Calculated properties

Formula  Case  Functional  Mo 4d character of the orbital vacated on vertical ionization [%]  Cl 3p character of the orbital vacated on vertical ionization [%]  Root-mean-square radius of the orbital emptied on vertical ionisation [Å]
gaseous MoCl4(thf)2  name: tetrachlorobis(tetrahydrofuran)molybdenum  ωB97M-V//ωB97X-D3(BJ)  63  34  1.7